Computed values

MnIrB2P2 in P1, at a pressure of 2 GPa | GGA-PBEsol (remark: doubtful: the cells may differ in a second way, such as a distortion that only some of them made, so their differences needn't come from the stated change) | density of states within about 0.2 eV of the Fermi level: 0.151 states/eV per atom